First-principles data

MgSnO3 (R3c), element: O by harmonic phonons in HSE06 (as a correction to r²SCAN's) => HSE06 rms displacement of O along one axis at 0 K 0.0516 Å, HSE06 rms displacement of O along one axis at 298 K 0.068 Å
MgTeO₄ (No. 14), element: O by harmonic phonons in HSE06 (as a correction to r²SCAN's) => HSE06 rms displacement of O along one axis at 0 K 0.0526 Å, HSE06 rms displacement of O along one axis at 298 K 0.072 Å
Mg3WO6 (R-3), element: O by harmonic phonons in HSE06 (as a correction to r²SCAN's) => HSE06 rms displacement of O along one axis at 0 K 0.0551 Å, HSE06 rms displacement of O along one axis at 298 K 0.08 Å